Computed values

| crystal | symmetry | case | functional | hydrogen interstitial migration energy along the most favorable pathway [eV] |
|---|---|---|---|---|
| TiSiO4 | Cmcm | ion: H, by: interstitial, directions: 1 | r2SCAN (on a learned potential's structures, which DFT didn't relax again where its forces were small, with any size correction from that potential's own relaxations) | 0.1 |